- breaking of the Si-Ge bond in a cluster model of SiGe, SiH(GeH3)(SiH3)-GeH3, on reaction with OH⁻ in the aqueous phase, 3 further explicit waters, etchant at 1 mol/L, associative path: ωB97M-V/C-PCM//B3LYP-D4 (remark: this method missed its lab check; the change with temperature is unreliable; ωB97M-V's barriers for Ge and SiGe are far above those from measured etch rates) log10 of the Eyring rate per bond in s⁻¹ (80 °C, 1 mol/L of etchant) 4.9
- the reaction CH2CH(CH2)O* → CH2CHCH2* + O* on Pt(111): optB88-vdW//rev-vdW-DF2 (remark: the same calculation in rev-vdW-DF2 missed its lab check) activation barrier from the adsorbed reactant 1.13 eV
- In-Ga-Zn oxide (amorphous, 3:1:2 metal atomic ratio), O atom (bonded to 2 Ga and 1 Zn; 3.29 Å from the defect) at an O vacancy with one H 2.8 Å away (charge -1; as H on metal; the missing O was bonded to 1 In, 1 Ga and 2 Zn; the metals nearest to the vacant site are Ga at 1.5 Å, In at 1.8 Å, Zn at 2.7 Å, Zn at 2.9 Å and Zn at 3.0 Å): HSE06 on r2SCAN geometries (remark: such values missed their lab check; a learned potential made the glass; it may ionize in a larger cell; metals trap two of the electrons, and in HSE06 such forms are almost never as stable as charge +1) quadrupole coupling C_Q of ¹⁷O 5.42 MHz
- beta-N4Si3, phosphorus-for-silicon substitution, charge -3, P relaxed off the site, like an interstitial beside a vacancy, no free-carrier scattering, 1e20 defects/cm³, averaged over directions: PBEsol (partly with r2SCAN force constants) + T-matrix and Boltzmann transport (remark: the same calculation in r2SCAN missed its lab check on dopants that give free carriers; the defect's scattering is probably a little low; may not be converged in the phonon mesh; this method makes the pure crystal's conductivity far too high; a defect's relative effect may be much too large) reduction of the lattice thermal conductivity at 300 K 59 %
- gaseous AsMe2(tBu), name: (tert-butyl)dimethylarsine: ωB97X-D3(BJ) shortest As-C distance (center to ligand) 1.957 Å, longest As-C distance (center to ligand) 1.989 Å, smallest C-As-C angle 97 degrees, largest C-As-C angle 101 degrees
- rhombohedral AlLaO3 (space group R-3c, rhombohedral), magnesium-for-aluminum substitution adjacent to a nitrogen-for-oxygen substitution, in its lowest form at each charge: DD-r2SCAN (remark: rough, as the host's stress is far from linear; not checked against measurements) lowest principal value of the elastic dipole (positive if it expands the crystal) (charge +4, Fermi level at the valence band top) 14.6 eV, middle principal value of the elastic dipole (positive if it expands the crystal) (charge +4, Fermi level at the valence band top) 29.7 eV, highest principal value of the elastic dipole (positive if it expands the crystal) (charge +4, Fermi level at the valence band top) 41.7 eV
- gas-phase ligand transfer Pt(CH3)2(1,5-cod) + BCl3 → Pt(CH3)(1,5-cod)Cl + BCl2CH3, cod: 1,5-cyclooctadiene: ωB97X-D3(BJ) Pt-Cl distance (new bond in the first product) 2.31 Å, Pt-Cl Mayer bond order (new bond in the first product) 0.78, Hirshfeld charge on the Pt in the first product 0.39 e, B-C distance (new bond in the second product) 1.56 Å, B-C Mayer bond order (new bond in the second product) 1.21, Hirshfeld charge on the B in the second product 0.18 e
- first transition state in the aqueous cleavage of the Si-O bond of Si(CH2CH2CF3)(OH)2-OSiH3 (a cluster model of a low-k film or a silane's monolayer) by HF, 3 further explicit waters, etchant at 1 mol/L, associative path; at this point: Si-F forms and H transfer: B3LYP-D4/C-PCM Si-O distance (bond to the leaving group) 1.688 Å, magnitude of the imaginary frequency 154 cm-1, Si-F distance (forming bond) 2.168 Å, angle between the forming bond and the bond to the leaving group 175 degrees
- wurtzite AlN (space group P63mc, hexagonal), zirconium-for-aluminum substitution adjacent to a missing aluminum atom, charge +1, spin 3/2, about Cs symmetry, nucleus: Zr with 5 N at 1.96 to 2.93 Å, part of the defect, 4.45 Å from the atom with the most spin: HSE06 (remark: the ground state is unsure; the isotropic part lacks core polarization) axial ⁹¹Zr hyperfine coupling b (A∥ = a + 2b) -0.29 MHz
- In-Ga-Zn oxide (amorphous, 1:3:6 metal atomic ratio), Zn atom (bonded to 4 O; 1.98 Å from the defect) at an O vacancy (charge +2; the missing O was bonded to 1 In and 3 Zn; nearest metals Zn at 2.0 Å, Zn at 2.0 Å, In at 2.4 Å, Zn at 2.5 Å and Zn at 2.9 Å): r2SCAN (remark: such values missed their lab check; a learned potential made the glass) quadrupole coupling C_Q of ⁶⁷Zn 26.3 MHz, field-gradient asymmetry η 0.21
- α-cristobalite SiO2(101) surface with 4.9 single silanol groups per nm², loss peak (mostly the O-H stretch of weakly hydrogen-bonded OH bonded to Si) in the infrared difference spectrum (after less before, reacting groups only, field normal to the surface, 20 cm-1 line width) of the step O-HfBr3* + H2S → O-HfBr2(SH)* + HBr (earlier: HfBr4 binds at O-H and loses Br as HBr), 1.6 nm² cell: r2SCAN+rVV10 (remark: such values missed their lab check in r2SCAN+rVV10; the product may have lower forms) harmonic wavenumber 3627 cm-1
- monolayer AgLaP2S6 in the CuInP2S6 structure, in a form with no polar shift, on its own relaxed lattice: LDA (remark: not checked against measurements) energy relative to the polar form 223.20 meV per 10-atom cell
- gas-phase conversion of MoH(O)2I to MoH2(O)2 via protonolysis by H2 with release of HI: r2SCAN-D4//ωB97X-D3(BJ) (remark: the same calculation in ωB97M-V missed its lab check on transition metals' reaction enthalpies) reaction enthalpy at 298 K 147.6 kJ/mol
- NH3* dissociation to NH2* and H* on the Mo(321) surface at a Cp precoverage of 2.4 nm⁻², 1.67 nm² cell: optB88-vdW//rev-vdW-DF2 (remark: the same calculation in rev-vdW-DF2 missed its lab check on clean surfaces' barriers; the layer has a lower arrangement that the search missed; any barrier to entering the layer is left out) energy of the transition state relative to the gas-phase reactant 0.05 eV
- Si(100)-(2×1) with every dimer capped by one OH and one H, the OH groups aligned on one side of the row, C atom (in a molecule with no bond to the surface; bonded to 2 H and 2 C) of intact adsorbed EtCOOH, coverage 0.85 per nm²: PBEsol ΔSCF on r2SCAN+rVV10 geometries (remark: the surface is metastable, as it has a lower form; at best metastable, as a reacted form is lower) core-level C 1s binding energy (from the vacuum level of the adsorbate-free surface, calibrated to one measured line) 290.19 eV
- TiSi2 (space group Cmcm), Ag migration by the vacancy mechanism, on Si's site, paired with a vacancy of Si, axes a < c < b, rich limits set by the pure elements or spontaneous vacancies, ignoring other compounds: PBEsol on r2SCAN geometries (remark: the same calculation in r2SCAN missed its lab check; diffusion in real samples may be far faster) activation energy of diffusion with equilibrium vacancies (Ti-rich) 1.04 eV, activation energy of diffusion with equilibrium vacancies (Si-rich) 2.05 eV
- WH2(O)F2 + H2 → WH3(O)F + HF TS (protolysis, gas phase), singlet path: ωB97X-V W-F distance (breaking bond) 2.17 Å, W-F Mayer bond order (breaking bond) 0.42, H-H distance (breaking bond) 1.03 Å, H-H Mayer bond order (breaking bond) 0.37, W-H distance (forming bond) 1.84 Å, W-H Mayer bond order (forming bond) 0.56
- ZrO2 (Pca2₁) doped with Sn at 6.25% of the cation sublattice, (001) film at +2% biaxial strain, one quasi-random Zr30Sn2O64 cell: r2SCAN (remark: not checked against measurements) lattice constant a 5.403 Å, lattice constant b 5.169 Å, lattice constant c 5.053 Å
- monoclinic ZrO2 (space group P21/c), Ca on Zr's site next to Hf on Zr's site, charge -2: r2SCAN Bader charge of O (one atom 4.1 Å from the defect's centre, the higher in value of 2 sorts there) -1.29 e, Bader charge of Zr (one atom 4.3 Å from the defect's centre) 2.64 e
- otherwise clean AlAs(110), reaction CH3* + H* → CH4(g) (recombinative desorption) at two bonded surface atoms (Al-CH3 and As-H), 1.36 nm² cell: r2SCAN+rVV10 (remark: not checked against measurements) reaction energy (to the separated products) 0.06 eV, reaction energy (to the adsorbed products, before desorption) -0.14 eV, desorption energy of the gaseous product 0.20 eV
- protolytic cleavage of a ligand from PtCl2(CO)2 by CH3C(O)OH yielding Pt(CH3C(O)O)Cl(CO)2 and HCl in the gas phase: PBE0-D3(BJ)//ωB97X-D3(BJ) (remark: the same calculation in ωB97M-V missed its lab check on activation energies) transition-state enthalpy at 298 K (relative to the separated reactants, singlet path, step 1 of 2) 27.4 kJ/mol
- cubic Cu (space group Fm-3m, cubic), decohesion at a (100) layer of interstitial hydrogen atoms, 3.92 H per nm² or 1 per 4 primitive cells of the plane, neutral cell, cut between atomic planes 1.79 Å apart: r2SCAN rigid separation energy (at a rigid opening of 2.2 Å) 2.873 J/m², rigid separation energy (rigidly separated, far apart) 3.192 J/m²
- InGaZnO4 in the amorphous state, reaction In-O + H2S → In-SH + H-O of one molecule with one In-O bond, at one 2.07 Å bond picked for a low transition state and for a low product, with the attacked In bonded to 5 O, and the leaving O to 1 Zn, 2 Ga and 1 In at angles of 93°, 117° and 129° to the bond: PBE0-D3(BJ) on r2SCAN+rVV10 geometries (remark: the same calculation in r2SCAN+rVV10 missed its lab check on reaction energies; a learned potential made the glass; other bonds change too; the search is unsure in glasses with a metal; the molecule splits at another bond first; the attacked bond doesn't fully break) reaction energy (from the free gas and the empty glass, negative if favourable) -0.60 eV
- amorphous Ga-Zn oxide (Ga:Zn = 1:2), O atom (neighbours Ga at 1.82 Å (which has 4 O), Ga at 1.89 Å (4 O), Zn at 2.00 Å (4 O)), defect-free, quenched sample 5, 1 eV broadening, energy scale calibrated to ZnO's measured peak: r2SCAN with a full core hole (remark: not checked against measurements; a learned potential made the glass) peak cross-section of the O K-edge absorption (1st of 3 peaks) 1.11 Mb, peak cross-section of the O K-edge absorption (2nd of 3 peaks) 0.64 Mb, peak cross-section of the O K-edge absorption (3rd of 3 peaks) 0.41 Mb
- intermediate of the gas-phase reaction Ru(C2H5)Cp(CO)2 + Si(OH)(OSiH3)3 → Ru(C2H5)(OH)(CO)2 + Si(OSiH3)3(cyclo[CHCHCHCHCH]), singlet, with both the old and the new bonds; second reactant: a molecular model of a lone silanol; surface modeled: silica: r2SCAN-D4//ωB97X-D3(BJ) (remark: not checked against measurements) enthalpy at 298 K relative to the separated reactants 113.7 kJ/mol
- CH3 adsorbed on Al/Sc-terminated Al3Sc(111) precovered with 2.5 (MeCp) per nm², 2.03 nm² cell: optB88-vdW//rev-vdW-DF2 (remark: the same calculation in rev-vdW-DF2 missed its lab check on clean surfaces; the surface itself rearranges; may include a further rebuilding of the surface) adsorption energy (negative if bound) -1.92 eV
- 2D TiOCl2 (monolayer, NbOI2 prototype), relaxed from a polar start: PBEsol (remark: the same calculation in r2SCAN+rVV10 missed its lab check) polar displacement of the metals along the metal-oxygen chain axis 0.187 Å
- the reaction cyclo[C(CH3)(SiH2)CHCHCHCH]* → cyclo[C(CH3)(SiH)CHCHCHCH]* + H* on Sc/Si-terminated ScSi(010) (axes c < a < b): RPBE//rev-vdW-DF2 (remark: not checked against measurements) reaction energy (each species adsorbed separately) -0.07 eV
- alpha-As2Te3 (space group C2/m, monoclinic), interstitial carbon atom: r2SCAN+rVV10 with HSE06 band edges (remark: a lower state may be missing; this method missed its lab check on levels) zero phonon line (electron capture at charge -1) 0.41 eV
- cubic CSi (space group F-43m, cubic), in uniaxial strain normal to (110), lateral lattice held: r2SCAN distance between the Si-C neighbours that the load stretches most (at 0% tensile strain) 1.886 Å, distance between the Si-C neighbours that the load stretches most (at 1.2% tensile strain) 1.898 Å, distance between the Si-C neighbours that the load stretches most (at 3% tensile strain) 1.918 Å, distance between the Si-C neighbours that the load stretches most (at 6% tensile strain) 1.953 Å, distance between the Si-C neighbours that the load stretches most (at 9% tensile strain) 1.990 Å, distance between the Si-C neighbours that the load stretches most (at 12% tensile strain) 2.028 Å
- zincblende SeZn, missing zinc atom, net spin 0 μB at charge 0 and 1 μB at charge -1, in a metastable form at charge -1: r2SCAN (remark: the spin is unsure; one charge would lose its carrier to a band; from an extrapolated curve; such values missed their lab check) relaxation energy (charge 0, from the geometry of charge -1) 1.27 eV
- an O vacancy in amorphous In-Ga oxide (In:Ga = 3:1), Fermi level at the conduction band minimum, against ½O2: r2SCAN (remark: a learned potential made the glass; not checked against measurements) standard deviation over sites of the formation energy (charge +2) 0.48 eV